[AM05] Sc₄CGa₂ (I4/mmm, no. 139): density of states within about 0.2 eV of the Fermi energy = 0.434 states/eV per atom
[HSE12s] Sc₃CoGa₃Ge₂ (P-62m, no. 189), uniaxial [1-100] strain of +1.5%, laterally clamped: density of states within about 0.2 eV of the Fermi energy = 0.210 states/eV per atom, strain-induced change in total energy = 2.189 meV per atom, uniaxial stress (tension positive) = 2.752 GPa
[PBEsol] W₂Ga₃ (P-1, no. 2) (remark: doubtful: it relaxed to a cell whose proportions differ from the given one's by over 8%): density of states within about 0.2 eV of the Fermi energy = 0.492 states/eV per atom
[OFR2] B20 MnSi (P213), +1% biaxial strain in the (110) plane: density of states within about 0.2 eV of the Fermi energy = 0.482 states/eV per atom, spin polarization near E_F = -77.06 %, max. atomic spin moment m_s = 1.107 μ_B [measured: unstrained MnSi (cubic B20, P213): ordered moment 0.4 μB (for Mn, helimagnetic ordered state)]
[r2SCAN] TiCoNiCu (Pmmm, no. 47): density of states within about 0.2 eV of the Fermi energy = 0.224 states/eV per atom, average band velocity magnitude at E_F = 3.145 10⁵ m/s, VRH shear modulus G = 98.63 GPa, VRH Young's modulus = 254.5 GPa, Poisson's ratio (Voigt–Reuss–Hill average) = 0.290, longitudinal wave speed c_L in a polycrystal = 6.382 km s⁻¹
[r2SCAN] Al₂GaP₂As (I4mm, no. 107): density of states within about 0.2 eV of the Fermi energy = 0.390 states/eV per atom
[LDA+SOC] CoCu (P-3m1, no. 164), under 15 GPa pressure: density of states within about 0.2 eV of the Fermi energy = 0.782 states/eV per atom, max. atomic spin moment m_s = 1.490 μ_B, max. abs. orbital moment on a single atom = 0.059 μ_B
[r2SCAN] D03 triiron aluminide, under uniaxial strain of -1.2% in the [111] direction: density of states within about 0.2 eV of the Fermi energy = 0.906 states/eV per atom, average band velocity magnitude at E_F = 3.070 10⁵ m/s, spin polarization near E_F = -63.06 %, max. atomic spin moment m_s = 2.648 μ_B [measured: unstrained Fe3Al (ordered bcc, Fm-3m): ordered moment 2.14 μB (for Fe, Fe site with eight Fe neighbours)]